Computed values

PBE0-D3(BJ)/SMD//B3LYP-D4 predicts that the aqueous reaction HCl + Ti(OH)3(OTiF3) → TiF3Cl + Ti(OH)4 (undissociated molecules at 1 mol/L in pure water, no explicit solvent) (remark: checked against only a few measurements) has a ΔG at 25 °C of 12.9 kJ mol⁻¹. ωB97M-V/C-PCM//B3LYP-D4 gives the aqueous reaction Si(OH)2(CH3)(OSi(OH)3) + H3PO4 → Si(OH)2(CH3)(OP(O)(OH)2) + Si(OH)4 (in pure water, 1 M undissociated molecules, continuum solvation only) (remark: checked against only a few measurements) a ΔG at 25 °C of 4.9 kJ mol⁻¹. ωB97M-V/SMD//B3LYP-D4 predicts that the aqueous reaction Si(OH)2(OSiH3)(C(CH3)3) + HF → SiF(OH)2(C(CH3)3) + SiH3(OH) (in pure water, 1 M undissociated molecules, continuum solvation only) (remark: checked against only a few measurements; the continuum hydrates HF too weakly) has a ΔG at 25 °C of -33.7 kJ mol⁻¹ and an electronic reaction energy of -25.7 kJ mol⁻¹. ωB97M-V/SMD//B3LYP-D4 gives the reaction H<sub>2</sub>O<sub>2</sub> + SiH<sub>2</sub>(OH)(SiH<sub>2</sub>OH) → H<sub>2</sub>O + SiH<sub>2</sub>(OH)(OSiH<sub>2</sub>OH) in aqueous solution (in pure water, 1 M undissociated molecules, continuum solvation only) (remark: checked against only a few measurements) a ΔG at 25 °C of -570.7 kJ mol⁻¹ and an electronic reaction energy of -589.8 kJ mol⁻¹. ωB97M-V/C-PCM//B3LYP-D4 gives the reaction H<sub>2</sub>O + Si(OH)<sub>2</sub>(CH<sub>2</sub>Cl)(OSiH<sub>3</sub>) → SiH<sub>3</sub>(OH) + Si(OH)<sub>3</sub>(CH<sub>2</sub>Cl) in aqueous solution (in pure water, 1 M undissociated molecules, continuum solvation only) (remark: checked against only a few measurements) a ΔG at 25 °C of 7.4 kJ mol⁻¹. DLPNO-CCSD(T)/CBS//B3LYP-D4 plus ωB97M-V/SMD solvation gives the reaction of SiF<sub>3</sub>(OSi(OSiH<sub>3</sub>)<sub>3</sub>) with H<sub>2</sub>O in water to form SiF<sub>3</sub>(OH) and Si(OH)(OSiH<sub>3</sub>)<sub>3</sub> (in pure water, 1 M undissociated molecules, continuum solvation only) (remark: checked against only a few measurements) a ΔG at 25 °C of -3.1 kJ mol⁻¹. PBE0-D3(BJ)/SMD//B3LYP-D4 gives the aqueous-phase reaction of H<sub>2</sub>SO<sub>4</sub> with Ge(OH)<sub>3</sub>(OSiH<sub>3</sub>) to form S(O)<sub>2</sub>(OH)(OGe(OH)<sub>3</sub>) and SiH<sub>3</sub>(OH) (in pure water, 1 M undissociated molecules, continuum solvation only) (remark: checked against only a few measurements) a ΔG at 25 °C of 5.9 kJ mol⁻¹. PBE0-D3(BJ)/SMD//B3LYP-D4 predicts that the aqueous reaction H3PO4 + Zr(OH)3(OSi(OH)3) → Zr(OH)3(OP(O)(OH)2) + Si(OH)4 (undissociated molecules at 1 mol/L in pure water, no explicit solvent) (remark: checked against only a few measurements) has a ΔG at 25 °C of -12.5 kJ mol⁻¹. ωB97M-V/SMD//B3LYP-D4 gives the aqueous reaction CH3C(O)OOH + SiH2(OH)(SiH2OH) → CH3COOH + SiH2(OH)(OSiH2OH) (undissociated molecules at 1 mol/L in pure water, no explicit solvent) (remark: checked against only a few measurements) a ΔG at 25 °C of -574.1 kJ mol⁻¹ and an electronic reaction energy of -584.3 kJ mol⁻¹. PBE0-D3(BJ)/SMD//B3LYP-D4 gives the aqueous reaction H3PO4 + H6O9Si3 (SMILES O[Si]1(O)O[Si](O)(O)O[Si](O)(O)O1) → Si(OH)2(OP(O)(OH)2)(OSi(OH)2(OSi(OH)3)) (in pure water, 1 M undissociated molecules, continuum solvation only) (remark: checked against only a few measurements) a ΔG at 25 °C of -1.2 kJ mol⁻¹. PBE0-D3(BJ)/SMD//B3LYP-D4 predicts that the reaction NH<sub>3</sub> + GeH<sub>2</sub>(GeH<sub>3</sub>)<sub>2</sub> → GeH<sub>4</sub> + GeH<sub>2</sub>(NH<sub>2</sub>)(GeH<sub>3</sub>) in aqueous solution (in pure water, 1 M undissociated molecules, continuum solvation only) (remark: checked against only a few measurements) has a ΔG at 25 °C of 45.5 kJ mol⁻¹. r2SCAN-D4/SMD//B3LYP-D4 predicts that the aqueous reaction H2O + H14Si9 (SMILES [SiH2]1[SiH]2[SiH2][SiH]3[SiH2][SiH]1[SiH2][SiH]3[SiH2]2) → H16OSi9 (SMILES O[SiH]1[SiH2][SiH]2[SiH2][SiH2][SiH2][SiH]([SiH2]1)[SiH2]2) (in pure water, 1 M undissociated molecules, continuum solvation only) (remark: checked against only a few measurements) has a ΔG at 25 °C of -39.0 kJ mol⁻¹. r2SCAN-D4/SMD//B3LYP-D4 predicts that the reaction Si(NH<sub>2</sub>)(NHSiH<sub>3</sub>)<sub>3</sub> + H<sub>2</sub>O → NH<sub>3</sub> + Si(OH)(NHSiH<sub>3</sub>)<sub>3</sub> in aqueous solution (in pure water, 1 M undissociated molecules, continuum solvation only) (remark: checked against only a few measurements) has a ΔG at 25 °C of -52.7 kJ mol⁻¹. LC-ωPBE-D3(BJ)/SMD//B3LYP-D4 predicts that the process Zr(OH)<sub>3</sub>(OZr(OH)<sub>3</sub>) + H<sub>2</sub>O → Zr(OH)<sub>4</sub> + Zr(OH)<sub>4</sub> under aqueous conditions (in pure water, 1 M undissociated molecules, continuum solvation only) (remark: checked against only a few measurements) has a ΔG at 25 °C of 4.0 kJ mol⁻¹. r2SCAN-D4/SMD//B3LYP-D4 predicts that the aqueous reaction HF + In(OH)2(OInF(OH)(H2O))(H2O) → InF2(OH)(H2O) + In(OH)3(H2O) (undissociated molecules at 1 mol/L in pure water, no explicit solvent) (remark: checked against only a few measurements; the continuum hydrates HF too weakly) has a ΔG at 25 °C of 3.9 kJ mol⁻¹. PBE0-D3(BJ)/SMD//B3LYP-D4 predicts that the aqueous reaction HCl + In(OH)2(SbH2)(H2O) → InCl(OH)2(H2O) + SbH3 (undissociated molecules at 1 mol/L in pure water, no explicit solvent) (remark: checked against only a few measurements) has a ΔG at 25 °C of -27.2 kJ mol⁻¹. LC-ωPBE-D3(BJ)/SMD//B3LYP-D4 gives the reaction of SiF<sub>2</sub>(NH<sub>2</sub>)(N(SiH<sub>3</sub>)<sub>2</sub>) with H<sub>2</sub>O in water to form SiF<sub>2</sub>(OH)(NH<sub>2</sub>) and SiH<sub>3</sub>(NHSiH<sub>3</sub>) (in pure water, 1 M undissociated molecules, continuum solvation only) (remark: checked against only a few measurements) a ΔG at 25 °C of -35.8 kJ mol⁻¹. r2SCAN-D4/SMD//B3LYP-D4 gives the aqueous-phase reaction of Si(NH<sub>2</sub>)(OSiH<sub>3</sub>)<sub>3</sub> with H<sub>3</sub>PO<sub>4</sub> to form Si(NH<sub>2</sub>)(OSiH<sub>3</sub>)<sub>2</sub>(OP(O)(OH)<sub>2</sub>) and SiH<sub>3</sub>(OH) (in pure water, 1 M undissociated molecules, continuum solvation only) (remark: checked against only a few measurements) a ΔG at 25 °C of -4.6 kJ mol⁻¹. DLPNO-CCSD(T)/CBS//B3LYP-D4 plus ωB97M-V/SMD solvation gives the reaction HF + GeH(GeH<sub>3</sub>)<sub>2</sub>(SiH<sub>3</sub>) → GeHF(GeH<sub>3</sub>)(SiH<sub>3</sub>) + GeH<sub>4</sub> in aqueous solution (in pure water, 1 M undissociated molecules, continuum solvation only) (remark: checked against only a few measurements; the continuum hydrates HF too weakly) a ΔG at 25 °C of -2.2 kJ mol⁻¹. LC-ωPBE-D3(BJ)/SMD//B3LYP-D4 predicts that the reaction HF + GeH<sub>2</sub>(OH)(SiH<sub>3</sub>) → H<sub>2</sub> + GeHF(OH)(SiH<sub>3</sub>) in aqueous solution (in pure water, 1 M undissociated molecules, continuum solvation only) (remark: checked against only a few measurements; the continuum hydrates HF too weakly) has a ΔG at 25 °C of -46.9 kJ mol⁻¹. LC-ωPBE-D3(BJ)/SMD//B3LYP-D4 predicts that the reaction HCl + In(OH)<sub>2</sub>(AsH<sub>2</sub>)(H<sub>2</sub>O) → AsH<sub>3</sub> + InCl(OH)<sub>2</sub>(H<sub>2</sub>O) in aqueous solution (in pure water, 1 M undissociated molecules, continuum solvation only) (remark: checked against only a few measurements) has a ΔG at 25 °C of -52.1 kJ mol⁻¹. ωB97M-V/SMD//B3LYP-D4 gives the reaction H<sub>2</sub>O + GeH<sub>2</sub>(OH)(SnH<sub>3</sub>) → GeH<sub>2</sub>(OH)<sub>2</sub> + SnH<sub>4</sub> in aqueous solution (in pure water, 1 M undissociated molecules, continuum solvation only) (remark: checked against only a few measurements) a ΔG at 25 °C of -8.8 kJ mol⁻¹ and an electronic reaction energy of 8.8 kJ mol⁻¹. LC-ωPBE-D3(BJ)/SMD//B3LYP-D4 gives the reaction H<sub>2</sub>O + SiH(GeH<sub>3</sub>)<sub>3</sub> → Si(OH)(GeH<sub>3</sub>)<sub>3</sub> + H<sub>2</sub> in aqueous solution (in pure water, 1 M undissociated molecules, continuum solvation only) (remark: checked against only a few measurements) a ΔG at 25 °C of -35.0 kJ mol⁻¹. ωB97M-V/C-PCM//B3LYP-D4 gives the reaction HF + GaCl<sub>2</sub>(PH<sub>2</sub>)(H<sub>2</sub>O) → PH<sub>3</sub> + GaFCl<sub>2</sub>(H<sub>2</sub>O) in aqueous solution (in pure water, 1 M undissociated molecules, continuum solvation only) (remark: checked against only a few measurements) a ΔG at 25 °C of -42.8 kJ mol⁻¹.